1. fluorinated monoclinic HfO2(001), with 7.6 bridging F per nm², O atom (bonded to Ru, and to Hf of the surface) of intact adsorbed RuO4, coverage 0.95 per nm²: HSE06 ΔSCF on r2SCAN+rVV10 geometries (remark: its lab check passed, but had no case like this; one of several forms of this termination; the surface is metastable, as it has a lower form; less sure, as electrons probably drifted into a level that the hole pulls down) EB(O 1s) (adsorbate-free surface E_vac = 0, calibrated to one experimental line) 538.44 eV, ΔBE(O 1s) vs. the substrate peak 1.96 eV